Calculated properties

LAK ΔSCF on r²SCAN geometries gives an O atom (neighbours Ga at 1.90 Å (which has 4 O), Zn at 1.99 Å (4 O), Zn at 2.19 Å (5 O), In at 2.25 Å (6 O)) in a-InGaZnO4 model prepared by cooling at 3 K/ps (pristine structure from quench run 2) (remark: not checked against measurements; a learned potential made the glass) a core-level O 1s binding-energy shift (relative to its element's mean in the defect-free film) of 0.46 eV.
r²SCAN molecular dynamics predicts that a recoiling O atom in MgO (magnesium oxide) [Fm-3m, #225] (PKA coordinated by 6 Mg, 184-atom supercell, 0 K, recoil direction [0.2 -0.44 1], 26° from the direction to a bonded neighbor, impact parameter 0.8 Å with the Mg atom 4.6 Å ahead, single trajectory, PKA energy 42.8 eV) has a potential energy over the perfect crystal's (at 27.8 fs) of 25.66 eV, a potential energy over the perfect crystal's (at 41.82 fs) of 30.06 eV, a potential energy over the perfect crystal's (at 63.94 fs) of 29.29 eV, a potential energy over the perfect crystal's (at 92.26 fs) of 22.71 eV, a potential energy over the perfect crystal's (at 139.24 fs) of 22.52 eV and a potential energy over the perfect crystal's (at 210.95 fs) of 20.76 eV.